LaMn₂As₂ in I4/mmm was studied in DFT-r2SCAN, where its Bader volume averaged over La sites equals 23.7 Å^3, its Bader volume averaged over Mn sites equals 13.4 Å^3 and its Bader volume averaged over As sites equals 26.0 Å^3.
Rb₂AsO₃F in Pnma was studied in DFT-r2SCAN, where its Bader volume averaged over Rb sites equals 26.7 Å^3, its Bader volume averaged over As sites equals 8.5 Å^3, its Bader volume averaged over O sites equals 19.5 Å^3 and its Bader volume averaged over F sites equals 17.5 Å^3.
Rb2U2PuTe6 in C2/m was studied in r2SCAN+rVV10, where its Bader volume averaged over Rb sites equals 30.7 Å^3, its Bader volume averaged over U sites equals 23.7 Å^3, its Bader volume averaged over Pu sites equals 23.6 Å^3 and its Bader volume averaged over Te sites equals 50.2 Å^3.
YP₃O₉ in Cc was studied in DFT-r2SCAN, where its Bader volume averaged over Y sites equals 12.8 Å^3, its Bader volume averaged over P sites equals 2.8 Å^3 and its Bader volume averaged over O sites equals 17.8 Å^3.
V6Mo3Cr in P21/m was studied in DFT-r2SCAN, where its Bader volume averaged over V sites equals 11.6 Å^3, its Bader volume averaged over Mo sites equals 18.2 Å^3 and its Bader volume averaged over Cr sites equals 14.4 Å^3.
Within r2SCAN+rVV10, RbI₂ in I4/mmm is found to have a Bader volume averaged over Rb sites of 29.7 Å^3 and a Bader volume averaged over I sites of 52.1 Å^3.
Within DFT-r2SCAN, RuRh₄Pt₄ in I4/mmm is found to have a Bader volume averaged over Ru sites of 12.9 Å^3, a Bader volume averaged over Rh sites of 13.5 Å^3 and a Bader volume averaged over Pt sites of 15.7 Å^3.
ZnMnO₂ in Pna2₁ was studied in r2SCAN+U, where its Bader volume averaged over Zn sites equals 10.6 Å^3, its Bader volume averaged over Mn sites equals 11.8 Å^3 and its Bader volume averaged over O sites equals 13.9 Å^3.
Within r2SCAN+U+rVV10, MoICl₃ in Cc is found to have a Bader volume averaged over Mo sites of 14.0 Å^3, a Bader volume averaged over I sites of 38.1 Å^3 and a Bader volume averaged over Cl sites of 27.8 Å^3.
CuMnScSe₃ in P2₁/m was studied in DFT-r2SCAN, where its Bader volume averaged over Cu sites equals 12.5 Å^3, its Bader volume averaged over Mn sites equals 13.3 Å^3, its Bader volume averaged over Sc sites equals 10.7 Å^3 and its Bader volume averaged over Se sites equals 28.1 Å^3.
Within DFT-r2SCAN, Zn₂In₂Sn in P2/m is found to have a Bader volume averaged over Zn sites of 17.4 Å^3, a Bader volume averaged over In sites of 24.6 Å^3 and a Bader volume averaged over Sn sites of 28.4 Å^3.
Within r2SCAN+rVV10, BeSb₂ in C2/c is found to have a Bader volume averaged over Be sites of 3.5 Å^3 and a Bader volume averaged over Sb sites of 37.0 Å^3.
CaHfO₃ in P4/mbm was studied in DFT-r2SCAN, where its Bader volume averaged over Ca sites equals 12.6 Å^3, its Bader volume averaged over Hf sites equals 9.6 Å^3 and its Bader volume averaged over O sites equals 14.2 Å^3.
Within DFT-r2SCAN, YbPdZn in Pnma is found to have a Bader volume averaged over Yb sites of 16.5 Å^3, a Bader volume averaged over Pd sites of 24.4 Å^3 and a Bader volume averaged over Zn sites of 16.9 Å^3.
SrPdZnGa₂ in I4̄m2 was studied in DFT-r2SCAN, where its Bader volume averaged over Sr sites equals 18.9 Å^3, its Bader volume averaged over Pd sites equals 23.2 Å^3, its Bader volume averaged over Zn sites equals 18.1 Å^3 and its Bader volume averaged over Ga sites equals 20.4 Å^3.
Sr₆Bi₂SbP in P2₁/c was studied in r2SCAN+rVV10, where its Bader volume averaged over Sr sites equals 23.9 Å^3, its Bader volume averaged over Bi sites equals 71.4 Å^3, its Bader volume averaged over Sb sites equals 60.7 Å^3 and its Bader volume averaged over P sites equals 46.9 Å^3.
SrCu(SeO₄)₂ in P1̄ was studied in r2SCAN+U, where its Bader volume averaged over Sr sites equals 17.7 Å^3, its Bader volume averaged over Cu sites equals 9.1 Å^3, its Bader volume averaged over Se sites equals 8.1 Å^3 and its Bader volume averaged over O sites equals 13.9 Å^3.
ZrTi₂Ge in Cmcm was studied in DFT-r2SCAN, where its Bader volume averaged over Zr sites equals 18.3 Å^3, its Bader volume averaged over Ti sites equals 15.1 Å^3 and its Bader volume averaged over Ge sites equals 24.2 Å^3.
Na₄HgSe₃ in Cc was studied in r2SCAN+rVV10, where its Bader volume averaged over Na sites equals 10.8 Å^3, its Bader volume averaged over Hg sites equals 32.5 Å^3 and its Bader volume averaged over Se sites equals 48.5 Å^3.
Within DFT-r2SCAN, CaGaF6 in Fm-3m is found to have a Bader volume averaged over Ca sites of 12.0 Å^3, a Bader volume averaged over Ga sites of 6.3 Å^3 and a Bader volume averaged over F sites of 17.0 Å^3.
Y₇Rh₂₀B₁₄ in Fmmm was studied in DFT-r2SCAN, where its Bader volume averaged over Y sites equals 14.2 Å^3, its Bader volume averaged over Rh sites equals 16.3 Å^3 and its Bader volume averaged over B sites equals 8.2 Å^3.
Within DFT-r2SCAN, LaRhGa in P4/nmm is found to have a Bader volume averaged over La sites of 26.1 Å^3, a Bader volume averaged over Rh sites of 19.6 Å^3 and a Bader volume averaged over Ga sites of 21.8 Å^3.
Within DFT-r2SCAN, Y₂Cu₂Sn in Immm is found to have a Bader volume averaged over Y sites of 17.1 Å^3, a Bader volume averaged over Cu sites of 20.7 Å^3 and a Bader volume averaged over Sn sites of 29.8 Å^3.
Within r2SCAN+U, Fe₂HfSnO₆ in P1 is found to have a Bader volume averaged over Fe sites of 10.0 Å^3, a Bader volume averaged over Hf sites of 10.0 Å^3, a Bader volume averaged over Sn sites of 9.9 Å^3 and a Bader volume averaged over O sites of 12.8 Å^3.
Within r2SCAN+U, MnCr₂IrO₈ in Cmmm is found to have a Bader volume averaged over Mn sites of 6.7 Å^3, a Bader volume averaged over Cr sites of 7.1 Å^3, a Bader volume averaged over Ir sites of 11.2 Å^3 and a Bader volume averaged over O sites of 10.7 Å^3.
VCr₂Mn in I4/mmm was studied in DFT-r2SCAN, where its Bader volume averaged over V sites equals 11.7 Å^3, its Bader volume averaged over Cr sites equals 13.4 Å^3 and its Bader volume averaged over Mn sites equals 14.4 Å^3.
Within DFT-r2SCAN, Cs2Ga2Sb2O7 in P-3m1 is found to have a Bader volume averaged over Cs sites of 33.9 Å^3, a Bader volume averaged over Ga sites of 9.2 Å^3, a Bader volume averaged over Sb sites of 27.8 Å^3 and a Bader volume averaged over O sites of 17.3 Å^3.
GaF₃ in Cmcm was studied in DFT-r2SCAN, where its Bader volume averaged over Ga sites equals 6.4 Å^3 and its Bader volume averaged over F sites equals 13.7 Å^3.
CrNiSi in P6̄2m was studied in DFT-r2SCAN, where its Bader volume averaged over Cr sites equals 10.6 Å^3, its Bader volume averaged over Ni sites equals 12.5 Å^3 and its Bader volume averaged over Si sites equals 13.6 Å^3.
Li₂S·5H₂O in Cmcm was studied in r2SCAN+rVV10, where its Bader volume averaged over Li sites equals 3.3 Å^3, its Bader volume averaged over O sites equals 17.2 Å^3, its Bader volume averaged over H sites equals 2.1 Å^3 and its Bader volume averaged over S sites equals 30.2 Å^3.
Mn₃Pt₇ in C2/m was studied in DFT-r2SCAN, where its Bader volume averaged over Mn sites equals 9.8 Å^3 and its Bader volume averaged over Pt sites equals 17.1 Å^3.
Within r2SCAN+rVV10, SrLa₅Se₆ in C2/m is found to have a Bader volume averaged over Sr sites of 18.6 Å^3, a Bader volume averaged over La sites of 23.7 Å^3 and a Bader volume averaged over Se sites of 33.9 Å^3.